First-principles data

(10-10) wurtzite zinc monosulfide surface (space group P6_3mc, hexagonal), 13.1 Å film
functional: DFT-r2SCAN
electron affinity: 3.38 eV
experiment: ZnS (zincblende, F-43m): electron affinity = 3.9 eV